Simulation summary

- Al4Rh5Zr in #123: r2SCAN meta-GGA plasma frequency ω_p 4.41 eV, root-mean-square Fermi velocity 6.13 ×10⁵ m/s, ρ_0 × λ 18.0 ×10⁻¹⁶ Ω m², min. plasma freq. 4.14 eV, largest principal plasma frequency 4.54 eV, electrical resistivity times electron mean free path (ρ·λ) for transport along the best axis 16.3 ×10⁻¹⁶ Ω m²
- Sr2Pd2In in Immm: r2SCAN meta-GGA ρλ figure of merit along the worst transport axis 37.7 ×10⁻¹⁶ Ω m², current spin polarization -15 %
- Bi4ZnY2 in #115: r²SCAN+rVV10 ρλ figure of merit along the worst transport axis 50.7 ×10⁻¹⁶ Ω m²
- NbZrMn2O8 in #65: r²SCAN+U reflectivity for light of wavelength 450 nm 22 %, reflectivity for light of wavelength 550 nm 25 %, reflectivity for light of wavelength 633 nm 20 %, reflectivity for light of wavelength 650 nm 19 %
- NiPd2Sn4 in C2/m: r2SCAN meta-GGA shortest Ni–Sn distance 2.58 Å, shortest Pd–Sn distance 2.69 Å
- BiSb3Te6 in #8: r²SCAN+rVV10 hole effective mass along the c axis 0.11 m0, b-axis hole mass m_h,b 0.12 m0, effective hole mass m_h along the reciprocal axis a* 0.30 m0
- CaIn12Sn6 in R-3: r2SCAN meta-GGA average partial charge on calcium by Bader partitioning 1.31 e, average partial charge on indium by Bader partitioning 0.05 e, average partial charge on tin by Bader partitioning -0.31 e
- N2H8PO3F in #33: r²SCAN+rVV10 hull distance 0.0 meV/atom, cohesive energy of the solid 3.94 eV per atom, density 1.69 g cm⁻³
- GaAu3Sr in #194: r2SCAN meta-GGA elastic constant C11 112 GPa, elastic constant C12 79.2 GPa, elastic constant C13 55.1 GPa, elastic constant C33 95.5 GPa, elastic constant C44 18.4 GPa
- Ba2LaPt in P4/nmm: r2SCAN meta-GGA plasma frequency ω_p 1.61 eV, root-mean-square Fermi velocity 2.91 ×10⁵ m/s, ρ_0 × λ 61.4 ×10⁻¹⁶ Ω m², min. plasma freq. 0.56 eV, largest principal plasma frequency 1.93 eV, electrical resistivity times electron mean free path (ρ·λ) for transport along the best axis 43.6 ×10⁻¹⁶ Ω m²
- SmLa2Rb3Te6 in #12: r²SCAN+rVV10 shifted to the HSE06 gap (remark: 4f levels left out) theoretical offset of the absorption onset above the band gap 0.60 eV, photon energy hν at the 10 per micron onset of direct absorption 2.85 eV, α_direct at λ = 589 nm 0.00 per μm, ideal solar cell efficiency for a 0.5 μm thick absorber with direct absorption only 6.3 %
- Fe4Hf3P4 in #71: r2SCAN meta-GGA ρλ figure of merit along the worst transport axis 27.0 ×10⁻¹⁶ Ω m², current spin polarization 4 %